DFT results

## CH3OH adsorbed on Ru(0001) precovered with 5.9 O per nm², 1.02 nm² cell
r²SCAN+rVV10//rev-vdW-DF2 results
remark: the same calculation in rev-vdW-DF2 missed its lab check on clean surfaces
adsorption energy E<sub>ads</sub> (negative = bound): -1.21 eV
adsorption energy penalty vs. the clean surface (positive = weaker binding): -0.29 eV